Computed values

HSE06-D3//r2SCAN+rVV10 run on SiH3(NMe2) adsorbed on β-Si3N4(0001) with 6.0 NH2 and 6.0 NH per nm², coverage 0.67 per nm², intact (remark: not checked against measurements) finished: electronic adsorption energy ΔE_ads, exothermic negative = -0.45 eV
rev-vdW-DF2 run on CoCp(CO)2 adsorbed on Co(0001) (remark: this method missed its lab check) finished: adsorbate binding energy (negative = attractive) = -2.57 eV, formation energy relative to Co(s), CH₄(g), H₂O(g) and H₂(g) = 7.18 eV
ωB97M-V//r2SCAN+rVV10 run on hexafluoroacetylacetone (enol) adsorbed on fluorinated monoclinic HfO2(-111), with 18.3 F per nm², molecular adsorption, coverage 0.76 nm⁻² (remark: not checked against measurements; the surface is metastable, as it has a lower form; a bond of the surface opens) finished: electronic adsorption energy ΔE_ads, exothermic negative = -0.98 eV
RPBE-D3//r2SCAN+rVV10 run on N₂ over fluorinated β-Ga₂O₃(010) bearing F at 2.9 nm⁻² in terminal and 8.7 nm⁻² in bridging sites, molecular adsorption, coverage 0.73 nm⁻² (remark: not checked against measurements; the surface is metastable, as it has a lower form) finished: electronic adsorption energy ΔE_ads, exothermic negative = -0.18 eV
r2SCAN+rVV10//rev-vdW-DF2 run on Si3H8 adsorbed on Si-terminated CoSi2(111) precovered with 16.1 Si per nm², 1.12 nm² cell (remark: the same calculation in rev-vdW-DF2 missed its lab check on clean surfaces) finished: adsorbate binding energy (negative = attractive) = -0.48 eV, adsorption energy penalty vs. the clean surface (positive = weaker binding) = 0.02 eV
rev-vdW-DF2 run on WCl₄(ads) on Si-terminated t-WSi₂(112) with preadsorbed Si (14.5 nm⁻²), periodic surface cell of 1.24 square nanometres (remark: this method missed its lab check on clean surfaces; the surface itself rearranges; an adsorbed state may be short-lived; the search may have missed a lower arrangement of the layer) finished: adsorbate binding energy (negative = attractive) = -2.99 eV
RPBE//rev-vdW-DF2 run on RhCl(PF3)2 adsorbed on Rh(111) (remark: the same calculation in rev-vdW-DF2 missed its lab check) finished: adsorbate binding energy (negative = attractive) = -1.48 eV, energy of formation from Rh(s), HCl(g), HF(g), PH₃(g) and H₂(g) = -3.60 eV
r2SCAN+rVV10//rev-vdW-DF2 run on SiF4 adsorbed on W(110) (remark: the same calculation in rev-vdW-DF2 missed its lab check) finished: adsorbate binding energy (negative = attractive) = -0.32 eV, formation energy taking HF(g), SiH₄(g) and H₂(g) as reference states = -5.86 eV
CCSD(T)-corrected RPA+rSE//r2SCAN+rVV10 run on GaMe3 adsorbed on Si(100)-(2×1), with one OH and one H on each dimer, and every OH on the same side of the row, molecular adsorption, coverage 0.85 nm⁻² (remark: not checked against measurements) finished: electronic adsorption energy ΔE_ads, exothermic negative = -0.87 eV
rev-vdW-DF2//r2SCAN+rVV10 run on hydroxylated α-Al₂O₃(0001) (15.3 bridging OH per nm²) with adsorbed Br₂, molecular adsorption, coverage 0.73 nm⁻² (remark: not checked against measurements) finished: electronic adsorption energy ΔE_ads, exothermic negative = -0.75 eV
RPBE run on CH₂/NiAl(110) adsorption system with a bare substrate, molecular adsorption, coverage 1.08 nm⁻² (remark: the same calculation in r2SCAN+rVV10 missed its lab check) finished: electronic adsorption energy ΔE_ads, exothermic negative = -3.08 eV
ωB97M-V//r2SCAN+rVV10 run on octafluorocyclobutane adsorbed on bare α-quartz SiO2(0001), closed by siloxane bridges, molecular adsorption, coverage 0.70 nm⁻² (remark: not checked against measurements) finished: electronic adsorption energy ΔE_ads, exothermic negative = -0.34 eV
RPBE run on NH₃ on the clean Ti-terminated TiN(111) surface, molecular adsorption, coverage 1.08 nm⁻² (remark: the same calculation in r2SCAN+rVV10 missed its lab check; the slab's magnetism is unchecked) finished: electronic adsorption energy ΔE_ads, exothermic negative = -0.74 eV
rev-vdW-DF2//r2SCAN+rVV10 run on MeCHO adsorbed on 4H-SiC(0001), with one OH on each top Si atom, molecular adsorption, coverage 1.02 nm⁻² (remark: not checked against measurements; an idealized termination) finished: electronic adsorption energy ΔE_ads, exothermic negative = -0.32 eV
HSE06-D3//r2SCAN+rVV10 run on SiCl4 adsorbed on hydroxylated monoclinic ZrO2(-111), with 2.3 terminal OH, 2.3 bridging OH and 2.3 H2O per nm², coverage 0.75 per nm², intact (remark: not checked against measurements; at best metastable, as a reacted form is lower in r2SCAN+rVV10; a bond of the surface opens) finished: electronic adsorption energy ΔE_ads, exothermic negative = -1.72 eV
RPBE run on CO on p(2×1)-O/Mo(110), 0.5 ML O in threefold hollows, molecular adsorption, coverage 0.89 nm⁻² (remark: not checked against measurements) finished: electronic adsorption energy ΔE_ads, exothermic negative = -0.84 eV
r2SCAN+rVV10 run on BuNH2 adsorbed on hydroxylated anatase TiO2(001), with 4.7 terminal OH per nm², molecular adsorption, coverage 0.78 nm⁻² (remark: not checked against measurements; the real surface's reconstruction is left out; at best metastable, as a reacted form is lower in r2SCAN+rVV10) finished: electronic adsorption energy ΔE_ads, exothermic negative = -1.24 eV
r2SCAN+rVV10 run on atomic H adsorbed on bare θ-TaN(0001), ending in Ta, surface coverage 1.12 /nm² (remark: this method missed its lab check; the surface is metastable, as it has a lower form) finished: electronic adsorption energy ΔE_ads, exothermic negative = -3.80 eV, adsorption energy E_ads, with ½ E(H₂) as the adsorbate reference = -1.47 eV
rev-vdW-DF2//r2SCAN+rVV10 run on MoCl5 adsorbed on bare bixbyite Y2O3(111), coverage 0.52 per nm², intact (remark: not checked against measurements; at best metastable, as a reacted form is lower in r2SCAN+rVV10) finished: electronic adsorption energy ΔE_ads, exothermic negative = -3.80 eV
r2SCAN+rVV10 run on COF₂/Cu(111), clean surface, molecular adsorption, coverage 1.14 nm⁻² (remark: this method missed its lab check) finished: electronic adsorption energy ΔE_ads, exothermic negative = -0.26 eV
ωB97M-V//r2SCAN+rVV10 run on EtOH adsorbed on bare AlN(10-10), molecular adsorption, coverage 1.08 nm⁻² (remark: not checked against measurements; at best metastable, as a reacted form is lower in r2SCAN+rVV10) finished: electronic adsorption energy ΔE_ads, exothermic negative = -1.77 eV
RPBE//rev-vdW-DF2 run on SiF₂I₂* on the Si-terminated RhSi(011) surface (MnP structure type, axes b < a < c) (remark: the same calculation in rev-vdW-DF2 missed its lab check) finished: adsorbate binding energy (negative = attractive) = 0.25 eV, formation energy ΔEf with respect to gaseous HF, SiH₄, HI and H₂ = -3.12 eV
r2SCAN+rVV10//rev-vdW-DF2 run on adsorbed Ti(C₆H₆)₂ on the Si termination of C49-TiSi₂(021) (indexed with a < c < b) (remark: the same calculation in rev-vdW-DF2 missed its lab check) finished: adsorbate binding energy (negative = attractive) = -0.98 eV, energy of formation from Ti(s), CH₄(g) and H₂(g) = 13.33 eV
r2SCAN+rVV10 run on HfCl₄/Ni(100), clean surface, molecular adsorption, coverage 1.04 nm⁻² (remark: this method missed its lab check) finished: electronic adsorption energy ΔE_ads, exothermic negative = -3.03 eV
RPA+rSE@PBEsol//r2SCAN+rVV10 run on TiCl4 adsorbed on a free monolayer of MoS2, coverage 0.72 per nm², intact (remark: not checked against measurements) finished: electronic adsorption energy ΔE_ads, exothermic negative = -0.45 eV
r2SCAN+rVV10 run on HfCl4 adsorbed on amorphous InGaZnO4 with 6.9 OH per nm², coverage 0.86 per nm², intact (remark: not checked against measurements; one small patch, and a learned potential made the glass; the surface is metastable, as it has a lower form; a bond of the surface opens) finished: electronic adsorption energy ΔE_ads, exothermic negative = -2.99 eV
RPBE-D3//r2SCAN+rVV10 run on EtOH adsorbed on GaN(0001), with NH2 on three in four of the top Ga atoms and NH3 on the rest, molecular adsorption, coverage 0.95 nm⁻² (remark: not checked against measurements; the slab has an unscreened polarization field) finished: electronic adsorption energy ΔE_ads, exothermic negative = -0.43 eV
HSE06-D3//r2SCAN+rVV10 run on SiH3(NMe2) adsorbed on bare In0.5Ga0.5As(110), molecular adsorption, coverage 0.69 nm⁻² (remark: the same calculation in r2SCAN+rVV10 missed its lab check; the alloy is an ordered stand-in) finished: electronic adsorption energy ΔE_ads, exothermic negative = -1.13 eV
optB88-vdW//rev-vdW-DF2 run on Al(CH₃)₂Br on Al/Sc-terminated Al₃Sc(111) (remark: the same calculation in rev-vdW-DF2 missed its lab check; some starts fell apart, so it may be short-lived) finished: adsorbate binding energy (negative = attractive) = -1.52 eV, formation energy relative to Al(s), HBr(g), CH₄(g) and H₂(g) = -1.58 eV
RPBE-D3//r2SCAN+rVV10 run on MeOH adsorbed on bare bixbyite In2O3(111), molecular adsorption, coverage 0.56 nm⁻² finished: electronic adsorption energy ΔE_ads, exothermic negative = -0.83 eV
vdW-DF2 run on NH3 adsorbed on bare tetragonal W2N(001), of the β-Mo2N type, coverage 0.68 per nm², intact (remark: the same calculation in r2SCAN+rVV10 missed its lab check; the surface is metastable, as it has a lower form) finished: electronic adsorption energy ΔE_ads, exothermic negative = -1.27 eV
r2SCAN+rVV10 run on BF₃ adsorbed on Ir(111)-(2×2)-O with 0.25 ML O in fcc hollows, molecular adsorption, coverage 0.98 nm⁻² (remark: not checked against measurements; a bond of the surface opens) finished: electronic adsorption energy ΔE_ads, exothermic negative = -0.51 eV